Computed values

At the HISS level, Y3O4Cl (Cmcm) shows a calculated largest eigenvalue gap in the neighborhood of the Fermi level of 6.457 eV and a calculated E_gap (HOMO-LUMO) of 6.457 eV.

At the PBEsol+D3(BJ) level, the (010) surface of CdTe (Pnma) (9.5 Å film) (remark: doubtful: it includes the strain energy of another functional's geometry) shows a surface formation energy of 0.41 J/m2.

At the DFT-LDA level, the (110) surface of FePt2Au (P4/mmm) (3.9 Å film) shows a calculated VBM–CBM gap of 0.00 eV.

At the r2SCAN meta-GGA level, a Ni substitutional on Co in CoPS (Pca21, orthorhombic) (substitution level 1/8) shows a unit-cell parameter a of 5.414 Å, a length of lattice vector b of 5.437 Å, a c of 5.406 Å, a doped-site bond distance d_avg, averaged over the 6 nearest neighbours of 2.297 Å and a change in cell volume per atom of 0.801 %.

According to r2SCAN meta-GGA, KRbSnI6 (Pc, monoclinic) has a me* of 0.64 mₑ.

According to DFT (PBEsol), the neutral Rh vacancy (5-fold site) in CaRh2Ge2 (P4/nmm, tetragonal) (30-atom simulation cell, with respect to the elemental phases) has a formation energy of 1.29 eV.

At the r2SCAN+rVV10 level, the (11-20) surface of TiCrAlC (P-6m2) (7.3 Å film) shows a magnetic moment per atom of 0.45 μB/atom.

At the rVV10 level, YGaI2Cl2 (P-1, triclinic) shows an E_f of -1.68 eV per atom.

According to HSE06 hybrid DFT, a (11-20)-oriented slab of Ta2VC2 (slab thickness of about 9 Å, indexed in the ordered cell, Ta atoms nearest the surface replaced with Hf) has a N(E) within ~0.2 eV of EF of 0.257 states/eV per atom.

According to PET-MAD-S 1.6 (machine-learned potential), Ti2VSi3 (Amm2, orthorhombic) has a bulk modulus B0 of 143 GPa.

According to r2SCAN meta-GGA, Mg3La4Sc(110) surface (P4/mmm, tetragonal) (t_film = 8.2 Å) has an average nearest-neighbor distance ⟨dNN⟩ of 3.305 Å, a separation of the film's two opposite outermost atomic planes of 5.677 Å and a shortest nearest-neighbor distance of 3.029 Å.

According to HISS, Na2CdSiSe4(100) surface (I-42m, tetragonal) (t_film = 11.2 Å) has a calculated direct gap Eg,dir of 3.441 eV.

At the PET-OMat-S (machine-learned potential) level, Co3Zn (P4/mmm, tetragonal) shows a VRH shear modulus G of 70.01 GPa, an E_VRH of 182.9 GPa, an elastic stiffness coefficient c11 of 267.2 GPa, an elastic stiffness coefficient c12 of 69.39 GPa, an elastic stiffness coefficient c13 of 141.6 GPa and an elastic stiffness coefficient c33 of 180.0 GPa.

At the DFT (PBEsol) level, a Ge substitutional on Sn in a sheet of SnPtO4 (25% Ge substitution) shows an electron affinity of 5.24 eV.

At the r2SCAN meta-GGA level, RhPt2Sn4(10-11) surface (R-3m, rhombohedral) (t_film = 10.9 Å) shows an average nearest-neighbor distance ⟨dNN⟩ of 2.669 Å, a separation of the film's two opposite outermost atomic planes of 9.315 Å and a shortest nearest-neighbor distance of 2.632 Å.

According to r2SCAN meta-GGA, a (10-10) film of Cs2LaAgI6 (about 7 Å thick) has an electron affinity of 2.30 eV.

According to DFT (PBEsol), the (100) surface of Au6AgIn2 (P42/mnm) (4.4 Å film) has a surface formation energy of 1.04 J/m2.

At the r2SCAN+D4 level, a N substitutional on O in Li2CuO2 (C2/m, monoclinic) (substitution level 1/12) shows a net spin magnetic moment per cell of 5 μB and a largest local spin magnetic moment μ_spin of 0.641 μB.

At the r2SCAN+rVV10 level, FePSe(001) surface (P21/c, monoclinic) (t_film = 10.6 Å) shows a valence band maximum below the vacuum level of 5.29 eV.

At the r2SCAN+SOC level, the neutral P vacancy (next to 3 Cu) in Ca2AuCuP2 (P-6m2, hexagonal) (calculated in a cell of 24 atoms) shows a N(E) within ~0.4 eV of EF of 0.282 states/eV per atom.

According to SCAN+rVV10, a neutral Al vacancy in Mg2Pt4AlSi3 (P-4m2) (40-atom cell) has a N(E) within ~0.4 eV of EF of 0.377 states/eV per atom.

At the r2SCAN meta-GGA level, Ba3Au(11-20) surface (R-3m, rhombohedral) (t_film = 6.9 Å) shows a N(E) within ~0.2 eV of EF of 1.353 states/eV per atom.

At the HSE06 hybrid DFT level, N substituting for O (4-fold site) in BaSrSe2O8 (R-3) (12.5% N) (remark: doubtful) shows a calculated largest eigenvalue gap in the neighborhood of the Fermi level of 2.620 eV.

At the HSEsol level, Pd5CuIn2 (Pbam, orthorhombic) shows a N(E) within ~0.4 eV of EF of 0.238 states/eV per atom.

At the HSE06 hybrid DFT level, HfS(110) surface (I41md, tetragonal) (t_film = 8.3 Å) (remark: doubtful: it includes the strain energy of another functional's geometry) shows a surface formation energy of 1.77 J/m2.

At the HSE06 hybrid DFT level, RbSb2(110) surface (C2/m, monoclinic) (t_film = 4.0 Å) (remark: doubtful: the k-mesh, or the interpolation on it, may be too coarse) shows an electron affinity of 3.27 eV.

According to r2SCAN meta-GGA, a neutral Y antisite on the Ga site in Y3CuGa2Al3 (P31m, trigonal) (calculated in a cell of 27 atoms) has a N(E) within ~0.4 eV of EF of 0.448 states/eV per atom.

According to HSEsol, Ga2SSe2 (Cm, monoclinic) has a calculated VBM–CBM gap of 2.29 eV.

According to r2SCAN+D3(BJ), a B substitutional on P in MnP-type WP (substitution level 1/16) has a N(E) within ~0.4 eV of EF of 0.399 states/eV per atom.

According to PBEsol+DMFT, In substituting for Tl in AgTl2CrCl6 (C2/m) (1 in 8) has a maximum PM-phase persistent d-shell moment of 3.102 μB and a largest instantaneous d-shell magnetic moment of 3.261 μB.

According to HSE06+D3, TaVSe5 (Pmn21, orthorhombic) has a volume of 31.4 A^3/atom.

According to PET-OMat-S (machine-learned potential), an Au substitutional on Zn (site 2 of 2) in ordered Mg0.25Zn0.75Te (Amm2, orthorhombic) (substitution level 1/12) has an energy of substitution of 1.03 eV.